Calculated properties

formula  case  method  remark  result
gaseous (CH2SiCl2)2  name: 1,1,3,3-tetrachloro-1,3-disilacyclobutane  G0W0@ωB97X-D3(BJ)//ωB97X-D3(BJ)  not checked against measurements  negative of the energy of occupied level 16 relative to vacuum, counted from the highest, degenerate levels grouped 22.1 eV; negative of the energy of occupied level 17 relative to vacuum, counted from the highest, degenerate levels grouped 23.5 eV; negative of the energy of occupied level 18 relative to vacuum, counted from the highest, degenerate levels grouped 25.4 eV; negative of the energy of occupied level 19 relative to vacuum, counted from the highest, degenerate levels grouped 26.1 eV
gaseous SiH3(dmp)  name: (3-dimethylaminopropyl)silane  G0W0@ωB97X-D3(BJ)//ωB97X-D3(BJ)  not checked against measurements  negative of the energy of occupied level 16 relative to vacuum, counted from the highest, degenerate levels grouped 20.5 eV; negative of the energy of occupied level 17 relative to vacuum, counted from the highest, degenerate levels grouped 22.4 eV; negative of the energy of occupied level 18 relative to vacuum, counted from the highest, degenerate levels grouped 23.1 eV; negative of the energy of occupied level 19 relative to vacuum, counted from the highest, degenerate levels grouped 24.8 eV; negative of the energy of occupied level 20 relative to vacuum, counted from the highest, degenerate levels grouped 28.7 eV